Simulation summary

Compound, Case, Method, Remark, Result
clean rutile TiO2(110) surface after O → 2 Cl exchange at 5.2 O sites per nm², 1.15 nm² cell, r2SCAN+rVV10, "a rebuilt layer, which a real surface needn't reach; from a provisional projection; sensitive to the slab's thickness", "mean Cl-Ti ICOHP for added Cl bonded to 2 Ti -2.76 eV; avg. Cl-Ti bond order from ICOBI, added Cl on 2 Ti 0.49"
"initially clean TiN(100) with 5.6 nm⁻² of N replaced, each by 3 Cl", 0.71 nm² cell, r2SCAN+rVV10, "a rebuilt layer, which a real surface needn't reach; from a provisional projection", "average Cl-Ti ICOHP for added Cl bonded to 2 Ti (at least one of them more than 0.6 Å above the Cl) -2.69 eV; average ICOBI(Cl–Ti) (added Cl bound to 2 Ti, one or more of which sit over 0.6 Å above it) 0.46"